Calculations on interstitial O at the asymmetric 52.2° grain boundary (3 -4 0)/(2 -11 10) (Σ75) in CsCl-type RuAl (site ranked 66 of 127 from the most stable by a learned potential, 0.75 solute atoms per nm²) with r2SCAN yield a shortest O-Al distance of 1.76 Å, a Bader charge of the O solute of -1.50 e and a Voronoi volume of the O solute of 9.4 Å³.
Calculations on the bound O–vacancy pair, with the vacancy on the Ni site, in NiAl [Pm-3m] (O with 4 Al and 1 Ni neighbors) with r2SCAN yield a shortest O-Al distance of 1.97 Å, a shortest O-Ni distance of 1.98 Å and a distance of O from the nearest ideal Ni site (a vacated one) of 1.18 Å.
With r2SCAN, we obtain for a pair of substitutional titanium (replacing aluminum) and interstitial oxygen atoms in Al [Fm-3m] (separated by 2.04 Å, 3 host atoms adjacent to both, 3 Al around O, 108-site supercell) a shortest O-Al distance of 1.83 Å.
With r2SCAN, we obtain for an O interstitial defect in PtAl2 [Fm-3m] (lowest-energy site, O coordinated by 2 Al and 1 Pt) a shortest O-Al distance of 1.73 Å, a shortest O-Pt distance of 2.18 Å and a distance of O from the nearest ideal Al site of 1.49 Å.